CaMg<sub>2</sub>PAs (space group P3m1, #156), neutral point defect As<sub>i</sub>, calculated in a cell of 30 atoms by BEEF-vdW → net spin magnetic moment per cell 0.999 Bohr magnetons, largest local spin magnetic moment μ<sub>spin</sub> 0.186 Bohr magnetons
Bi<sub>2</sub>Al<sub>4</sub>O<sub>9</sub> (bismuth aluminum oxide) (space group Pbam, #55) by hybrid DFT (HSE06) → calculated maximum gap around the Fermi energy 4.120 eV, calculated energy separation between the highest filled and lowest empty states 4.120 eV
CrBr<sub>2</sub> (chromium bromide) (space group P4<sub>2</sub>/mnm, #136), (001) face, 5.6 Å thick film by vdW-DF-cx (remark: doubtful: it includes the strain energy of another functional's geometry) → surface energy 0.66 J m-2
Ti6C3O2 (space group C2/m), (110) surface, 13.0 Å film by TM → DOS within ~0.2 eV of E<sub>F</sub> 0.475 states/eV per atom
BaLaS<sub>2</sub>F(100) surface (space group P4/nmm, #129), 8.3 Å thick film by hybrid DFT (HSE06) → ionization potential 5.70 eV
Nb-W compound NbW, (111) slab, roughly 7 Å in thickness, outermost Nb sites occupied by V by r2SCAN+SOC → magnetic moment 0.61 μB per atom
ordered Mg<sub>0.125</sub>Cd<sub>0.125</sub>Zn<sub>0.75</sub>S (space group P-42m, #111), point defect Bi<sub>Zn</sub> (site 1 of 3), 1-in-12 replacement by DD-RSH-CAM → net spin magnetic moment per cell 1 Bohr magnetons, largest local spin magnetic moment μ<sub>spin</sub> 0.261 Bohr magnetons
orthorhombic CaZrO<sub>3</sub> (space group Pnma, #62), point defect Er<sub>Ca</sub>, 1-in-8 replacement by DFT-PBEsol → calculated maximum gap around the Fermi energy 1.017 eV, calculated energy separation between the highest filled and lowest empty states 0.000 eV
ZrTi<sub>2</sub>Co<sub>6</sub>P<sub>6</sub> (zirconium titanium cobalt phosphide) (space group Fmmm, #69) by DFT (r2SCAN) → mean separation ⟨d⟩ between titanium and its 16 closest neighbors 2.861 Å
LaAu<sub>3</sub>Ge (lanthanum gold germanide) (space group Cm, #8), (010) face, 13.0 Å thick film by DFT-PBEsol → DOS within ~0.2 eV of E<sub>F</sub> 0.465 states/eV per atom
NaBC (space group P6<sub>3</sub>/mmc, #194) by hybrid DFT (HSE06) → atomic volume 9.4 Å3/atom
Mg<sub>6</sub>NiO<sub>8</sub> (magnesium nickel oxide) (space group Fm-3m, #225), neutral point defect V<sub>O</sub> (6-fold site), calculated in a cell of 60 atoms by DFT-PBEsol → net spin magnetic moment per cell 2 Bohr magnetons, largest local spin magnetic moment μ<sub>spin</sub> 0.367 Bohr magnetons